Simulation summary

MnFePdNi5 (space group Amm2, no. 38), biaxially strained by -1.5% in the (001) plane / PET-OMat-S (machine-learned potential) / energy relative to the unstrained cell: 3.976 meV/atom / mean in-plane stress, positive in tension: -3.717 GPa